Computed values

We ran HSE06 with spin–orbit coupling on beta-SrSi2 in I41/amd and found that its S (undoped, 300 K) is -1 μV K⁻¹, its S (undoped, 600 K) is -3 μV K⁻¹ and its S (undoped, 900 K) is -3 μV K⁻¹.

When Ti7SiN8 in Fm-3m is calculated with r²SCAN, the Eliashberg coupling constant λ is 0.80, the Σλ_ν/λ for the three lowest phonon branches (ν = 1–3) is 22 %, the superconducting transition temperature is 12 K, the anisotropic T_c is 13 K, the McMillan T_c is 13 K and the Allen–Dynes T_c is 14 K.

We ran r²SCAN with spin–orbit coupling on holes in PbSbO2Cl in Cmcm and found that its maximum power factor divided by relaxation time at 300 K is 8.7 ×10¹⁰ W/(m K² s), its maximum power factor divided by relaxation time at 600 K is 19 ×10¹⁰ W/(m K² s) and its maximum power factor divided by relaxation time at 900 K is 30 ×10¹⁰ W/(m K² s).

We ran r²SCAN with spin–orbit coupling on electron carriers in BaAg2SnSe4 in I222 (remark: The undoped crystal's own electrons and holes change the coefficient by 10 μV/K or more up to 10¹⁸ per cm³ at 600 K and up to 10¹⁹ at 900 K, and the second set's often at heavier doping and lower temperature too. Those values hang on the gap, and on giving electrons and holes the same relaxation time. r2SCAN usually makes a gap too narrow. HSE06 gives these bands a gap of 0.88 eV) and found that its thermoelectric power at 300 K and a carrier density of 1e+18 cm⁻³ is -335 μV K⁻¹, its thermoelectric power at 300 K and a carrier density of 1e+19 cm⁻³ is -154 μV K⁻¹, its thermoelectric power at 300 K and a carrier density of 1e+20 cm⁻³ is -58 μV K⁻¹ and its thermoelectric power at 300 K and a carrier density of 1e+21 cm⁻³ is -50 μV K⁻¹.

We ran HSE06 with spin–orbit coupling on electrons in KAuSe2 in P4/mbm and found that its thermoelectric power at 300 K and a carrier density of 1e+18 cm⁻³ is -644 μV K⁻¹, its thermoelectric power at 300 K and a carrier density of 1e+19 cm⁻³ is -446 μV K⁻¹, its thermoelectric power at 300 K and a carrier density of 1e+20 cm⁻³ is -255 μV K⁻¹ and its thermoelectric power at 300 K and a carrier density of 1e+21 cm⁻³ is -102 μV K⁻¹.

When Rb2ThF6 in P-62m is calculated with r²SCAN, the ion-clamped dielectric constant is 2.29, the ionic dielectric constant ε_ion is 5.48, the refractive index is 1.51, the birefringence δ is 0.030, the reflectance R (hν < E_g) is 0.042 and the electronic polarizability is 11.2 Å³ per formula unit.

When TaCrP in Pnma is calculated with GGA-PBEsol, the current-weighted carrier mean free path ℓ (300 K) is 2.4 nm and the transport spin polarization P (majority minus minority) is -33 %.

We ran r²SCAN on Ba7Ga(BO3)6 in R-3 (remark: without LO-TO splitting) and found that its ω_max(Γ) is 1240 cm⁻¹.